First-principles data

Formula & Space group & Case & lab value & Functional & Calculated band-gap energy [eV] \\
\hline
Al$_{5}$Ti & No. 12 & (010) surface plane, 8.5 Å slab & - & rev-vdW-DF2 & 0.0 \\
GeSiO$_{4}$ & No. 9 & - & - & HSE06@PBE & 6.6 \\
iridium tetrafluoride & No. 43 & (010) surface plane, 9.5 Å slab & - & HSE06 & 0.8 \\
Au$_{5}$Ta & No. 12 & - & - & vdW-DF3-opt1 & 0.0 \\
In$_{2}$Sc$_{3}$Mg & - & (110)-oriented slab, roughly 8 angstroms thick & - & HSEsol & 0.0 \\
CuAu-ordered copper indium diselenide & - & - & CuInSe2 (chalcopyrite, I-42d): band gap 1.02 eV (approximate) & r2SCAN+D3(BJ) & 0.0 \\
AlGa$_{4}$N$_{2}$P$_{3}$ & - & (11-20)-oriented slab, ~7 Å thick, indexed on the ordered crystal's axes, outermost P replaced by Sb & - & HSE06 & 1.9 \\
K2MgCoH6 & P-3m1 & (11-20) surface, 11.5 Å film & - & HSE06 & 0.0 \\
SnMgCs$_{2}$ & No. 63 & - & - & vdW-DF & 0.3 \\
SnAg$_{2}$STe$_{2}$ & No. 36 & (100) surface plane, 6.6 Å slab & - & rev-vdW-DF2 & 0.9 \\
Ag$_{6}$LaSr$_{2}$ & - & (10-10)-oriented slab, thickness ≈ 14 Å, indexed as {11-20} in the underlying hexagonal cell, Cd substituted for the outermost Ag & - & r²SCAN & 0.0 \\
AlHf$_{4}$P & No. 97 & - & - & MS1 & 0.0 \\
AgCuP$_{2}$Se$_{2}$ & No. 26 & - & - & r2SCAN-L & 0.0 \\
AlCr$_{4}$Nb$_{5}$ & No. 123 & (101) surface plane, 12.2 Å slab & - & HISS & 0.0 \\
In$_{5}$Cl$_{3}$I$_{2}$ & No. 12 & (100) surface plane, 12.7 Å slab & - & HSE06 & 2.5 \\
CdMgGe & No. 216 & - & - & LDA (VWN) & 0.0 \\